Calculated properties

| Crystal | Symmetry | System | Theory | Remark | Result |
|---|---|---|---|---|---|
| Be₂Ge₂As₃P | C2 | Al on the Be site (Al_Be), growth conditions giving the lowest defect formation energy | r2SCAN with HSE06 band edges | - | energy of formation for net charge +1 with the electron chemical potential at the VBM -0.05 eV; energy of formation for net charge 0 with the electron chemical potential at the VBM 1.25 eV |
| La₃AgSiS₇ | P6₃ | La antisite on the Ag site (La_Ag), growth conditions giving the lowest defect formation energy | r2SCAN with HSE06 band edges | further charges may be stable | energy of formation for net charge +2 with the electron chemical potential at the VBM -1.18 eV |